GGA-PBE run on SnGeSSe (Pmc21) (remark: doubtful: it includes the strain energy of another functional's geometry) finished: formation energy per atom = -0.32 eV/atom
GGA-PBE run on alpha-tin monosulfide (Pnma) finished: formation energy per atom = -0.44 eV/atom [measured: formation enthalpy = -0.5182 eV/atom (298 K)]
LDA run on PbCl2-type calcium fluoride (remark: doubtful: it includes the strain energy of another functional's geometry) finished: formation energy per atom = -4.21 eV/atom [measured: CaF2 (Fm-3m): formation enthalpy = -1228 kJ/mol, or -4.2425 eV/atom (298 K)]
r²SCAN run on ordered Sn0.5Ge0.5Te0.75Se0.25 (Cm) finished: formation energy per atom = -0.17 eV/atom
SevenNet-l3i5 (machine-learned potential) run on Ge2SiC (R3m) (remark: doubtful: it relaxed to a cell whose proportions differ from the given one's by over 8%) finished: formation energy per atom = 0.47 eV/atom
GGA-PBEsol run on Al4CuIr (I422) finished: formation energy per atom = -0.43 eV/atom
GGA-PBE run on WGeSi (Cmmm) finished: formation energy per atom = -0.10 eV/atom
PBE+D3(BJ) run on ordered MoS0.5Se1.5 (C2/m) finished: formation energy per atom = -0.76 eV/atom
PBEsol+D3 run on AlGa2PAs2 (Imm2) finished: formation energy per atom = -0.38 eV/atom
r²SCAN+rVV10 run on GeSb2Se2Te2 (R3m) (remark: doubtful: it includes the strain energy of another functional's geometry) finished: formation energy per atom = -0.13 eV/atom
GGA-PBE run on ordered Zr0.5Ti0.5Ge0.5Si1.5 (C2) (remark: doubtful: it includes the strain energy of another functional's geometry) finished: formation energy per atom = -0.48 eV/atom
PET-OMat-S (machine-learned potential) run on Sc3InAlN5 (I4mm) finished: formation energy per atom = -1.28 eV/atom
TPSS run on VTiHfWO8 (P2) (remark: doubtful: it includes the strain energy of another functional's geometry) finished: formation energy per atom = -2.65 eV/atom
GGA-PBEsol run on sphalerite zinc telluride finished: formation energy per atom = -0.40 eV/atom [measured: formation enthalpy = -0.622 eV/atom (cubic)]
GGA-PBEsol run on Ge2SnN4 (R3m) finished: formation energy per atom = 0.02 eV/atom
GGA-PBEsol run on CuZnO2 (Pmma) finished: formation energy per atom = -0.75 eV/atom